crystal & space group & case & functional & remark & electron band mass [m₀] \\
\hline
orthorhombic SrCa$_2$TeN$_4$ & Pmn2$_1$ & - & DFT-r2SCAN & - & 0.36 \\
calcite-type FeBO3 & R-3c & +2% uniaxial strain along [0001] & DFT-PBEsol & doubtful & 1.73 \\